DFT results

InNaO₂ in No. 194; r2SCAN; static εr 10.1
F₆Rb₃Sb in No. 146; r²SCAN+D4; static εr 7.7
O₄SiTi in No. 88; r2SCAN; static εr 21.2; vs measured: Ti0.5Si0.5O2 (alloy): static permittivity = 23 (sol-gel film calcined at 600 C, 0.5 kHz to 13 MHz, approximate)
LiNaTe₂Zn in No. 156; PBEsol (remark: doubtful); static εr 12.2
Al₂SeSn in No. 122; r²SCAN+D3(BJ)-ATM; static εr 13.8
CaClPSr in No. 156; PBEsol; static εr 9.2
Pd2P4S11O in P2; PBEsol (remark: doubtful); static εr 10.2
Mg₃S₂Se₄Zn₃ in No. 8, at the lattice parameters of Cd₃Zn₃S₂Se₄; r2SCAN; static εr 8.4